Within MS-PBEl, ZnSnSSe in #186 (-0.5% isotropic strain within the (0001) plane) is found to have a hole mass (harmonic mean over directions) of 0.633 m_e.
MoSe2 in P-6m2 (at 0.5 GPa) was studied in mTASK (remark: doubtful), where its hole mass (harmonic mean over directions) equals 1.212 m_e. Experiment gives MoSe2 (phase not stated) a hole mass of 0.75 m_e (monolayer, spin-resolved, heavier of two spin-split valence bands).
HgAlBSnO6 in #146 was studied in DFT-r2SCAN (remark: doubtful), where its hole mass (harmonic mean over directions) equals 1.875 m_e.
Within r²SCAN+D3(BJ), SbI3Cl8 in #2 (remark: doubtful) is found to have a hole mass (harmonic mean over directions) of 3.389 m_e.
C14H18Br2At2N2 in #2 was studied in v2-sregTM (remark: doubtful), where its hole mass (harmonic mean over directions) equals 3.833 m_e.
Within DFT-HSE06, CaHfSiO5 in C2/c (remark: doubtful) is found to have a hole mass (harmonic mean over directions) of 1.343 m_e.
Within DFT-HSE06, Au2AlBSe4 in I-4 (remark: doubtful) is found to have a hole mass (harmonic mean over directions) of 0.683 m_e.
Within DFT-r2SCAN, Al4SnSiTe2 in #82 (keeping the Al4SnSiSe2 lattice) is found to have a hole mass (harmonic mean over directions) of 0.261 m_e.
BaZnS2O8 in P-3 was studied in DFT-PBEsol, where its hole mass (harmonic mean over directions) equals 1.761 m_e, its shear modulus (Hill average) equals 30.37 GPa, its Young's modulus (Hill average) equals 73.51 GPa, its elastic constant C11 equals 81.50 GPa and its elastic constant C12 equals 10.46 GPa.
Within DFT-PBEsol, orthorhombic WSnO4 (shear strain of +4.5% between the [001] and [100] directions) is found to have a hole mass (harmonic mean over directions) of 1.352 m_e, an energy relative to the unstrained cell of 2.676 meV/atom and a shear stress of 1.402 GPa.
IrBiS in P213 (-1.2% uniaxial strain along [001]) was studied in r²SCAN+D3(BJ)+SOC (remark: doubtful), where its hole mass (harmonic mean over directions) equals 0.384 m_e.
Ba2LaNbO6 (barium lanthanum niobium oxide) in #12 (shear strain of +4.5% between the [010] and [100] directions) was studied in DFT-r2SCAN (remark: doubtful), where its hole mass (harmonic mean over directions) equals 1.968 m_e.
α-B (-1.6% [11-20] uniaxial strain) was studied in DFT-PBEsol, where its hole mass (harmonic mean over directions) equals 0.272 m_e, its energy relative to the unstrained cell equals 3.113 meV/atom and its uniaxial stress, positive in tension equals -7.757 GPa. In the lab, unstrained B (β-rhombohedral, R-3m) shows a hole mass of 1.8 m_e.
NaNbS2 (sodium niobium sulfide) in #187 (-3% isotropic strain within the (0001) plane) was studied in DFT (LDA) (remark: doubtful), where its hole mass (harmonic mean over directions) equals 0.581 m_e.
CsCl-type SrSe was studied in WC, where its hole mass (harmonic mean over directions) equals 0.330 m_e.
C3H20N4Te10 in #42 was studied in rVV10, where its hole mass (harmonic mean over directions) equals 1.142 m_e.
Within DFT-r2SCAN, SnSe (tin selenide) in #87 is found to have a hole mass (harmonic mean over directions) of 2.167 m_e. As measured, SnSe (orthorhombic, Pnma) has a hole mass of 0.15 m_e (density-of-states).
beta-cristobalite SiO2 in #122 (-2.4% isotropic strain within the (100) plane) was studied in optB88-vdW, where its hole mass (harmonic mean over directions) equals 3.571 m_e.
Within DFT-PBEsol, AuPbSeF in P4/nmm (on the lattice of AgPbSeF) is found to have a hole mass (harmonic mean over directions) of 0.333 m_e, a shear modulus (Hill average) of 22.67 GPa, a Young's modulus (Hill average) of 61.44 GPa, an elastic constant C11 of 110.7 GPa and an elastic constant C12 of 60.52 GPa.
Within r²SCAN+D3(BJ), bromoform (CHBr3) in P63 (remark: doubtful) is found to have a hole mass (harmonic mean over directions) of 4.313 m_e.
Within DFT (LDA), MgIn2CdCl6 (magnesium indium cadmium chloride) in #146 is found to have a hole mass (harmonic mean over directions) of 1.364 m_e.
Within DFT-PBEsol, In2CS in #122 (uniaxial ε_[110] = +4.5%, ε⊥ = 0) is found to have a hole mass (harmonic mean over directions) of 0.115 m_e, a median energy of the optical transitions of 3.936 eV, an energy relative to the unstrained cell of 16.61 meV/atom and a uniaxial stress, positive in tension of 5.668 GPa.
Ti2N2O in #36 was studied in DFT-PBEsol (remark: doubtful), where its hole mass (harmonic mean over directions) equals 1.901 m_e.
TiSn4S8Se2 in #12 was studied in r²SCAN+D3(BJ), where its hole mass (harmonic mean over directions) equals 0.443 m_e.
Within DFT-PBEsol, Pb5Cd2Se2Te5 in #160 (remark: doubtful: the gap is so narrow that the bands may be inverted) is found to have a hole mass (harmonic mean over directions) of 0.307 m_e.
CaGa4O7 (calcium gallium oxide) in #15 (+1% [010] uniaxial strain) was studied in DFT-r2SCAN (remark: doubtful), where its hole mass (harmonic mean over directions) equals 1.818 m_e.
Within vdW-DF3-opt2, cyclohexaselenium (Se) (P = 3 GPa) is found to have a hole mass (harmonic mean over directions) of 0.224 m_e. Experiment gives Se (trigonal, P3121) at ambient pressure a hole mass of 1.4 m_e (density-of-states).
Within DFT-r2SCAN, Sr2Bi2O7 (strontium bismuth oxide) in #12 (remark: doubtful) is found to have a hole mass (harmonic mean over directions) of 2.760 m_e.
Within r²SCAN+D3(BJ), SiH3Cl in #36 (remark: doubtful) is found to have a hole mass (harmonic mean over directions) of 1.589 m_e.
Within TASK, CsMg4Bi3 in P4/mmm is found to have a hole mass (harmonic mean over directions) of 0.756 m_e.
Within mBJ, NaBiPb2O6 (sodium bismuth lead oxide) in #12 is found to have a hole mass (harmonic mean over directions) of 2.283 m_e.
Within r²SCAN+D3(BJ), C16H11IO in #1 (P = 1 GPa) is found to have a hole mass (harmonic mean over directions) of 2.595 m_e.